Computed values

gas-phase dissociation WHEt5 → WEt5 + H by B2GP-PLYP-D3(BJ)//ωB97X-D3(BJ) (remark: not checked against measurements) -> bond dissociation energy at 0 K 2.10 eV